Computed values

According to PW91, InO₃Sc (space group R3c, rhombohedral) has a direction-averaged hole mass mh (harmonic mean) of 1.725 mₑ, a GH of 67.41 GPa, a VRH-averaged elastic modulus E of 177.3 GPa, a C11 of 275.1 GPa and a C12 of 138.6 GPa.